DFT results

| formula | space group | functional | result |
|---|---|---|---|
| spinel MgSc2Se4 | Fd-3m | DFT (r2SCAN) | field gradient Vzz (Mg) 0.00 ×10²¹ V/m²; field gradient Vzz (Sc) 0.23 ×10²¹ V/m²; field gradient's asymmetry (Sc) 0.00; quadrupole coupling size (Sc) 1.20 MHz; highest NQR line (Sc) 0.258 MHz; field gradient Vzz (Se) 3.91 ×10²¹ V/m² |
| K4Ac3BiO8 | R-3m | DFT (r2SCAN) | energy above hull 53 meV/atom; cohesive energy 4.87 eV/atom; density 6.28 g/cm³; formation energy with spin-orbit coupling -2.402 eV/atom |
| FeCu2 | No. 139 | DFT (r2SCAN) | interband ε2 (3 eV) 13; interband ε2 (5 eV) 5.5 |
| niobium sesquioxide | No. 148 | r2SCAN + spin-orbit coupling | r2SCAN gap with the coupling 0.25 eV |
| TiCoZn2 | P21/m | DFT (r2SCAN) | mean Bader charge (Ti) 1.32 e; mean Bader charge (Co) -0.71 e; mean Bader charge (Zn) -0.31 e |
| La2N2S | No. 15 | DFT (r2SCAN) | distance to the next valence band 0.15 eV |
| HfNbO4 | P21/c | DFT (r2SCAN) | bulk modulus 235 GPa |
| Y5In2Sn | No. 140 | DFT (r2SCAN) | theoretical band gap with spin-orbit coupling 0.00 eV |
| LaRhAl | No. 189 | DFT (r2SCAN) | electrons per atom (filled shells, Al 3p) 2.0; band centre from the Fermi level (filled shells, Al 3p) -2.57 eV |
| Ag2NiF4 | No. 55 | r2SCAN+U | mean Bader basin volume (Ag) 17.5 Å³; mean Bader basin volume (Ni) 8.7 Å³; mean Bader basin volume (F) 11.6 Å³ |
| Ca2Ag5Zn2Al | No. 127 | DFT (r2SCAN) | states at the Fermi level per eV per atom of its element (Ca 3d) 0.50; states at the Fermi level per eV per atom of its element (Ag 4d) 0.040; states at the Fermi level per eV per atom of its element (Zn 3d) 0.008; states at the Fermi level per eV per atom of its element (Al 3p) 0.42 |
| C10H10MnN4O10 | No. 14 | r2SCAN+rVV10 | nearest neighbours (O–H) 0.98 Å; nearest neighbours (N–H) 1.02 Å; nearest neighbours (C–H) 1.08 Å; nearest neighbours (C–O) 1.22 Å; nearest neighbours (C–N) 1.32 Å; nearest neighbours (Mn–O) 2.19 Å |
| C3H5CdNO2S | No. 19 | r2SCAN+rVV10 | electrons per atom (filled shells, N 2p) 4.0; band centre from the valence band top (filled shells, N 2p) -5.45 eV; electrons per atom (filled shells, H 1s) 0.6; band centre from the valence band top (filled shells, H 1s) -6.10 eV; electrons per atom (filled shells, Cd 4d) 10; band centre from the valence band top (filled shells, Cd 4d) -7.10 eV |
| Rb5NpS6 | No. 12 | r2SCAN+rVV10 | volume 31.7 Å³/atom |
| NaAgSbBr6 | No. 149 | r2SCAN+rVV10 | site moments (Sb) 0.11 μB; site moments (Br) 0.07 μB |
| C10H11CrNO2 | No. 11 | r2SCAN+rVV10 | electron density of states mass 3.9 m_e; effective density of conduction states at 300 K 2e+20 per cm³; distance to the next conduction band 0.00 eV; hole density of states mass 25 m_e; effective density of valence states at 300 K 3.1e+21 per cm³; distance to the next valence band 0.00 eV |
| TaCoAu | No. 107 | DFT (r2SCAN) | elastic constant (C11) 275 GPa; elastic constant (C12) 204 GPa; elastic constant (C13) 164 GPa; elastic constant (C33) 305 GPa; elastic constant (C44) 104 GPa; elastic constant (C66) 153 GPa |
| MgCoIrAl | No. 216 | DFT (r2SCAN) | shear modulus 94.6 GPa; Young's modulus 234 GPa; Poisson ratio 0.24; density 9.32 g/cm³; hydrostatic bulk modulus 149 GPa; universal anisotropy index 0.29 |
| C24H20Br2N2O4 | P-1 | r2SCAN+rVV10 | elastic constant (C24) 3.0 GPa; elastic constant (C25) 1.1 GPa; elastic constant (C26) 2.5 GPa; elastic constant (C34) -0.4 GPa; elastic constant (C35) -0.1 GPa; elastic constant (C36) 1.2 GPa |
| Y2ZnGe3 | No. 62 | DFT (r2SCAN) | nearest neighbours (Ge–Ge) 2.51 Å; nearest neighbours (Zn–Ge) 2.53 Å; nearest neighbours (Y–Ge) 2.96 Å |
| K3LiMn2Br9 | No. 164 | hybrid DFT (HSE06) | sizes of the largest moments within atomic spheres (Mn) 4.30 μB |
| AgCu2TeO6 | No. 15 | r2SCAN+U | mean Bader charge (Ag) 1.01 e; mean Bader charge (Cu) 1.24 e; mean Bader charge (Te) 3.33 e; mean Bader charge (O) -1.14 e |
| Ba2AcSbO6 | No. 148 | DFT (r2SCAN) | mean Bader basin volume (Ba) 24.2 Å³; mean Bader basin volume (Ac) 20.5 Å³; mean Bader basin volume (Sb) 9.0 Å³; mean Bader basin volume (O) 15.0 Å³ |
| Na3RuO5 | No. 152 | DFT (r2SCAN) | nearest neighbours (Ru–O) 1.74 Å; nearest neighbours (Na–O) 2.29 Å |